First-principles data

Q: What does rev-vdW-DF2 give for MoO2Cl2* → MoO2Cl* + Cl* on Mo(110) precovered with 14.3 Al/nm² (cell cross-section 1.12 nm^2)?
A: The transition-state Mo–Cl bond length for the bond being broken is 2.72 Å, the abs(ν_imag) at the TS, rigid slab is 27 cm⁻¹, the net atomic Bader charges summed over the adsorbate in the transition state is -3.89 e and the ZPVE correction to the forward barrier height is -0.01 eV.